{"compound": "MgCd2ZnO4", "space_group": "Amm2, orthorhombic", "method": "MACE-MPA-0 (machine-learned potential)", "remark": "without LO-TO splitting", "highest-frequency Γ mode without LO–TO splitting [cm^-1]": 486}